1. ordered Hg0.2Zn0.8Te (#44): GGA-PBEsol lowest optical phonon frequency at Γ (imaginary shown as negative) 26.19 1/cm
2. ScTaO4 (scandium tantalate) (#15), constrained to the YTaO4 lattice: r²SCAN lowest optical phonon frequency at Γ (imaginary shown as negative) 64.34 1/cm, mean clamped-ion dielectric constant 4.856, direction-averaged n(0) 2.204
3. rutile tin dioxide (#136), (100) in-plane biaxial strain of +2%: HSE lattice constant c 3.252 Å, mass density 6.844 g/cm³, avg. NN distance r_NN 2.059 Å, minimum first-shell distance around O 2.059 Å, longest O–X distance (X = first-shell neighbor) 2.080 Å, lattice strain perpendicular to the (100) planes -2.513 %; vs experimental value: unstrained SnO2 (cassiterite, P42/mnm): density = 6.99 g/cm³ (pure material); unstrained SnO2 (rutile, P42/mnm): a = 4.738, c = 3.188 Å (299 K, X-ray diffraction)
4. Rb2Ca2SbBi (#99), uniaxial strain ∥ [100]: +3%: SevenNet-0 (machine-learned potential) strain energy E_s 2.072 meV per atom, stress along the uniaxial loading direction (positive for tension) 0.525 GPa
5. intermetallic LaAuInGa2 (#44): GGA-PBEsol formation energy -0.6 eV per atom
6. LaTiPt2Ge2 (lanthanum titanium platinum germanide) (#164), constrained to the LaScPt2Ge2 lattice: GGA-PBEsol bulk resistivity at room temperature 58 uOhm cm
7. intermetallic VFe2 (#71): MACE-MPA-0 (machine-learned potential) V/N 12 Å3/atom
8. intermetallic BaAg3Sn (#42): HSE V/N 27 Å3/atom
9. Mg3BeSTe3 (#160): r²SCAN electron band mass 0.28 m₀
10. AgCuZnSiSe4 (#82): GGA-PBEsol V/N 22 Å3/atom
11. Ti2MoSb (P4/mmm): GGA-PBEsol DOS near E_F (about ±0.2 eV) 0.792 states/eV per atom, average Fermi velocity 3.227 10⁵ m/s, modulus of rigidity (Hill average) 67.81 GPa, Young's modulus E in the Hill approximation 177.9 GPa, elastic constant C11 225.1 GPa, elastic constant C12 133.9 GPa
12. TiPtAu (I4mm): GGA-PBEsol lowest optical phonon frequency at Γ (imaginary shown as negative) 113.2 1/cm